Calculated properties

[a photovoltaic cell's simulation (drift-diffusion, with HSE06's gap and AMSET on r2SCAN's bands)] Cu2CdGe3S8 (P-4), light: sun, lifetime: 1, gap: HSE06, bands: semilocal: solar cell efficiency = 10.9 %, open-circuit voltage under solar illumination = 1.51 V, Jsc/Pin under sunlight = 85 mA/W, FF (solar illumination) = 85 %